Computed values

According to r²SCAN, an interstitial Zn atom in AlGa2Ge5Ti4 (No. 119) has a binding energy of one added Zn atom of -1.72 eV, a voltage for one added Zn atom of -0.86 V, a volume that one added Zn atom takes up of 19.5 Å³ and a change of the cell's net moment with one Zn atom added of 0.00 μB.

According to r²SCAN, an interstitial Zn atom in NOZr6 (No. 155) has a binding energy of one added Zn atom of -1.69 eV, a voltage for one added Zn atom of -0.85 V, a volume that one added Zn atom takes up of 17.4 Å³ and a change of the cell's net moment with one Zn atom added of 0.00 μB.

At the r²SCAN level, a Zn interstitial in Mo3NZn2 (No. 213) shows a binding energy of one added Zn atom of -4.62 eV, a voltage for one added Zn atom of -2.31 V, a volume that one added Zn atom takes up of 19.0 Å³ and a change of the cell's net moment with one Zn atom added of 0.00 μB.

According to r²SCAN, an interstitial Zn atom in MgSi23 (No. 223) has a binding energy of one added Zn atom of -0.74 eV, a voltage for one added Zn atom of -0.37 V, a volume that one added Zn atom takes up of -1.1 Å³ and a change of the cell's net moment with one Zn atom added of 0.00 μB.

According to r²SCAN, interstitial Zn in Sc2SnSb (Cmcm) has a binding energy of one added Zn atom of -0.63 eV, a voltage for one added Zn atom of -0.31 V, a volume that one added Zn atom takes up of 15.4 Å³ and a change of the cell's net moment with one Zn atom added of 0.00 μB.

At the r²SCAN level, an interstitial Zn atom in C2Mo2V (No. 166) shows a binding energy of one added Zn atom of -4.58 eV, a voltage for one added Zn atom of -2.29 V, a volume that one added Zn atom takes up of 18.0 Å³ and a change of the cell's net moment with one Zn atom added of 0.00 μB.

According to r²SCAN, interstitial Zn in ThFeAsN (P4/nmm) (remark: with the framework broken) has a binding energy of one added Zn atom of -2.68 eV.

At the r2SCAN+rVV10 level, an interstitial Zn atom in As3In4P (No. 25) (remark: may include the filling of a band) shows a binding energy of one added Zn atom of -2.21 eV and a voltage for one added Zn atom of -1.11 V.